DFT results

A surface Hf atom (bonded to 6 O, and to Cl of the adsorbate; 1.9 Å below the adsorbate-free surface's top heavy atom; one of 2 alike) beside intact adsorbed SnCl4 on hydroxylated (-111) surface of monoclinic HfO2 with 2.3 terminal and 2.3 bridging OH groups per nm² (0.76 nm⁻² coverage) was studied in r2SCAN ΔSCF on r2SCAN+rVV10 geometries (remark: its lab check passed, but had no case like this; a bond of the surface opens; less sure for a transition metal in a compound), where its core-level Hf 4f7/2 binding-energy shift (relative to the substrate's own line) equals 0.00 eV, its initial-state part of the Hf 4f7/2 shift (relative to the substrate's own line) equals -0.03 eV and its final-state (screening) part of the Hf 4f7/2 shift (relative to the substrate's own line) equals 0.03 eV.